First-principles data

Within hybrid DFT (HSE06), a Si dangling bond (backed by two Si and one Ge, a centre of the Pb family) near the interface of SiO2 on Si0.5Ge0.5(001) pseudomorphic to Si (0.9 Å into the Si0.5Ge0.5 from interface 1, total charge 0, reaction: Si-H + H′2 → Si-H′ + HH′) (remark: one path at one site in one model; this method missed its lab check) is found to have an energy of the initial state relative to the neutral passivated site alone and H2 in the gas of 0.14 eV and an energy of the transition state relative to the neutral passivated site alone and H2 in the gas of 2.64 eV.